formula; space group; method; 400–700 nm absorption cross section per volume of a sphere in water in the small-particle limit [μm²/μm³]; 700–1350 nm absorption cross section per volume of a sphere in water in the small-particle limit [μm²/μm³]
Ni3RhSi2; Pmc2_1, no. 26; r²SCAN; 14; 4.5
ZrPd5Si; P4/mmm; r²SCAN; 10; 2.7
BaCdSb2; I4/mmm, no. 139; r2SCAN+rVV10; 8.4; 12
Sr3Pt2Sn3; Cmcm, no. 63; r²SCAN; 21; 8.5
GdAuAl4Ge2; R-3m, no. 166; r²SCAN; 10; 5.6
Sr2Cu2In; Cmmm, no. 65; r²SCAN; 31; 7.0
La4Ag3Ga; P4/mmm, no. 123; r²SCAN; 23; 5.9
Ti3NbC4; Cmmm; r²SCAN; 8.6; 8.4
Y4ZnSe3; Pm-3m, no. 221; r²SCAN; 26; 11
Y3Sc4Rh4; Immm, no. 71; r²SCAN; 15; 5.8
TiNi7; Fm-3m, no. 225; r²SCAN; 11; 3.2
Au4Zn2AlSn; R-3m, no. 166; r²SCAN; 11; 1.6